1. bare W(110) versus amorphous SiO2 with 4.1 OH per nm², initial uptake of (diisopropylamino)silane after the inhibitor aniline (100 Pa; a layer with a one-molecule gap in each cell wherever it stays), precursor at 10 Pa: transition-state theory on rev-vdW-DF2//r2SCAN+rVV10 (no better than guessing on published processes) (remark: this method missed its lab check on sticking probabilities; first steps on ideal surfaces, not a film's selectivity; one patch of a glass that a learned potential made; the reference surface relaxed to a lower form; the slab has a lower form; this approach missed its lab check on selectivity; uptake on W(110) may be too high) log10 of the relative uptake rate on W(110) versus SiO$_{2}$ at 150 °C 0.1, log10 of the relative uptake rate on W(110) versus SiO$_{2}$ at 250 °C 1.0, log10 of the relative uptake rate on W(110) versus SiO$_{2}$ at 350 °C 1.9